DFT results

LiCu3 (space group Pm-3m), +1.2% shear strain between [110] and [001]
functional: vdW-DF2
lowest optical phonon at the zone centre (negative if imaginary): 130.3 cm⁻¹

Sr3OTe2 (space group P-3m1)
functional: HSE06 hybrid DFT
calculated smallest direct gap: 2.289 eV

Nb3In (space group Pm-3n), +0.5% (110) biaxial strain
functional: GGA-PBEsol
density of states within about 0.2 eV of the Fermi level: 1.515 states/eV per atom
energy relative to the unstrained cell: -0.372 meV/atom
mean in-plane stress, positive in tension: -0.208 GPa

GaAl2As3 (space group P3m1), +0.8% (11-20) biaxial strain
functional: GFN1-xTB (tight binding)
volume: 23 Å³/atom

AgCu5 (space group R32)
functional: r2SCAN+SOC
formation energy: 0.1 eV/atom

ScRh3B2 (space group P6/mmm), cell parameters taken from YRh3B2
functional: HSE06 hybrid DFT
density of states within about 0.2 eV of the Fermi level: 0.356 states/eV per atom

Sr3SSe2 (space group Immm)
functional: r2SCAN meta-GGA
hole mass (harmonic mean over directions): 0.497 m_e

SrTiF5 (space group C2/c), at p = 1.5 GPa
functional: GW (G0W0 from r2SCAN)
calculated band gap: 4.9 eV